{"formula": "TaSi", "sg": "P63/mmc", "case": "at 1.5 GPa", "xc": "r2SCAN meta-GGA", "wavenumber of the lowest-lying optical phonon at the Brillouin zone centre (negative if imaginary) [cm-1]": 72.03}
{"formula": "orthorhombic TiSc2SrO6", "sg": "Imm2, No. 44", "xc": "HSE06 hybrid DFT", "calculated smallest direct gap [eV]": 4.638}
{"formula": "rhombohedral Al2GaInO6", "sg": "R3, No. 146", "case": "+1.2% axial strain in the [0001] direction", "xc": "DFT (PBEsol)", "reciprocal of the direction-averaged inverse hole effective mass [m₀]": 1.666, "ΔE vs. the undeformed cell [meV per atom]": 1.091, "stress along the uniaxial loading direction (positive for tension) [GPa]": 3.330}
{"formula": "orthorhombic ZnMg5S6", "sg": "Cmmm, No. 65", "xc": "DFT (PBE)", "ΔH_f [eV/atom]": -1.27}
{"formula": "tetragonal ZrNbSr2O6", "sg": "I4/m, No. 87", "xc": "MACE-MPA-0 (machine-learned potential)", "wavenumber of the lowest-lying optical phonon at the Brillouin zone centre (negative if imaginary) [cm-1]": -72.78}
{"formula": "Ba2HfPbO6", "sg": "P4/mmm", "xc": "DFT-LDA", "remark": "doubtful", "reciprocal of the direction-averaged inverse hole effective mass [m₀]": 0.571}
{"formula": "CsCl-type WTa", "xc": "PET-OMat-S (machine-learned potential)", "G_VRH [GPa]": 65.90, "polycrystalline Young's modulus (Hill) [GPa]": 180.9, "C11 [GPa]": 336.5, "C12 [GPa]": 186.3, "C44 [GPa]": 60.38, "Hill-averaged Poisson ratio": 0.372}
{"formula": "monoclinic InP3O9", "sg": "Cc, No. 9", "case": "(001) biaxial strain, ε = +1.6%", "xc": "SevenNet-0 (machine-learned potential)", "ΔE vs. the undeformed cell [meV per atom]": 2.350, "mean biaxial stress (tension positive) [GPa]": 1.675}
{"formula": "ZnCo", "sg": "Pm-3m", "xc": "r2SCAN meta-GGA", "net magnetization [Bohr magnetons per atom]": 0.58}
{"formula": "Ti2TaNbAl12", "sg": "Pmmm", "xc": "SevenNet-l3i5 (machine-learned potential)", "wavenumber of the lowest-lying optical phonon at the Brillouin zone centre (negative if imaginary) [cm-1]": 98.82}
{"formula": "B2 CsBr", "case": "(110) biaxial strain, ε = -1.2%", "xc": "PET-OMAD-S (machine-learned potential)", "wavenumber of the lowest-lying optical phonon at the Brillouin zone centre (negative if imaginary) [cm-1]": 65.77}
{"formula": "tetragonal ScCuRbN2", "sg": "P-4m2, No. 115", "xc": "PET-OMat-S (machine-learned potential)", "ΔH_f [eV/atom]": -0.45}